| Compound | Symmetry | System | Theory | Remark | Surface formation energy [J/m2] | observed |
|---|---|---|---|---|---|---|
| SrCa2Zn2Ga2 | R-3m | (11-20) slab, 6.7 Å film | PET-OMAD-S (machine-learned potential) | - | 0.76 | - |
| NiAu2Zn2 | C2/m | (001) slab, 5.3 Å film | DFT (PBEsol) | - | 0.96 | - |
| InSn3Bi | P2_1/m | (001) slab, 8.7 Å film | mBEEF | doubtful: it includes the strain energy of another functional's geometry | 0.29 | - |
| Y3RuAl3Sn2 | P-62m | (10-10) slab, 18.6 Å film | r2SCAN meta-GGA | - | 1.16 | - |
| Au5Zn2 | C2/c | (100) slab, 12.7 Å film | PET-OMAD-S (machine-learned potential) | - | 1.28 | - |
| sanguite (potassium trichloridocuprate(II)) | - | (010) slab, 13.7 Å film | vdW-DF2 | not the ground state; doubtful: it includes the strain energy of another functional's geometry | 0.31 | - |
| SrZn2Ge2 | P4/nmm | (100) slab, 6.5 Å film | r2SCAN+SOC | - | 0.83 | - |
| Mg6Sn5Bi | Immm | (001) surface, 21.7 Å film | r2SCAN meta-GGA | - | 0.51 | - |
| Zr4AgZn | P4/mmm | (110) slab, 9.2 Å film | DFT (PBEsol) | - | 1.81 | - |
| Zr3CoBi | P21/m | (010) surface, 7.9 Å film | r2SCAN meta-GGA | - | 1.62 | - |
| AgCu7 | I4/mmm | (100) slab, 3.7 Å film | EAM (force field) | - | 1.27 | - |
| RbNaPb2As2 | P3m1 | (11-20) slab, 6.4 Å film | MS1 | doubtful: it includes the strain energy of another functional's geometry | 0.32 | - |
| RhPtNi2 | I-4m2 | (100) slab, 5.5 Å film | MACE-MPA-0 (machine-learned potential) | - | 2.04 | - |
| iridium monoboride | Pnma | (010) slab, 3.8 Å film | HSEsol | doubtful: it includes the strain energy of another functional's geometry | 2.66 | - |
| CaMnNiP2 | I-4m2 | (100) slab, 3.8 Å film | HSE06 hybrid DFT | doubtful: it includes the strain energy of another functional's geometry | 0.60 | - |
| Al4PAsSb2 | P3m1 | (11-20) surface, 10.3 Å film | r2SCAN meta-GGA | - | 0.56 | - |
| LaCu2P2 | P-3m1 | (10-11) slab, 12.1 Å film | HSE06 hybrid DFT | doubtful: it includes the strain energy of another functional's geometry | 0.55 | - |
| Hf3Fe2Cu | P4/mmm | (110) surface, 6.6 Å film | r2SCAN meta-GGA | - | 2.19 | - |
| TiMoC | R3m | (11-20) slab, 9.1 Å film | HSE06 hybrid DFT | doubtful: it includes the strain energy of another functional's geometry | 3.23 | - |
| Ti2VFe | P4/mmm | (110) slab, 6.2 Å film | DFT (PBEsol) | doubtful | 2.42 | - |
| TaRuCo | P6_3/mmc | (10-10) slab, 3.6 Å film | MACE-MPA-0 (machine-learned potential) | - | 2.79 | - |
| HfRhAs | Pnma | (010) surface, 7.8 Å film | r2SCAN meta-GGA | - | 1.97 | - |
| FrZnBi | P-6m2 | (11-20) slab, 11.7 Å film | PET-MAD-S 1.6 (machine-learned potential) | - | 0.30 | - |
| Mg5Zn | R32 | (10-10) slab, 4.6 Å film | r2SCAN meta-GGA | - | 0.84 | - |
| TiNi8 | I4/mmm | (101) surface, 12.7 Å film | MEAM (force field) | - | 2.09 | - |
| SrMgCu2Ga2 | P-3m1 | (11-20) slab, 6.4 Å film | DFT (PBEsol) | - | 1.07 | - |
| Cs2MnBr6 | Fm-3m | (110) surface, 11.2 Å film | HISS | doubtful: it includes the strain energy of another functional's geometry | 0.09 | - |
| In5As2Sb3 | Imm2 | (010) slab, 11.2 Å film | r2SCAN meta-GGA | - | 0.44 | - |
| TiRhGe | P6_3/mmc | (11-20) slab, 8.6 Å film | r2SCAN meta-GGA | - | 1.80 | - |
| barium nickel trioxide | P6_3mc | (11-20) slab, 11.2 Å film | DFT (PBEsol) | - | 0.88 | - |
| Mg3RhAg2 | P4/mmm | (101) slab, 9.1 Å film | PET-MAD-S 1.6 (machine-learned potential) | - | 1.37 | - |
| fcc zirconium | - | (110) slab, 4.7 Å film | DFT (PBEsol) | - | 1.82 | Zr (α (hcp), P63/mmc): mean surface energy = 1.9 J/m² |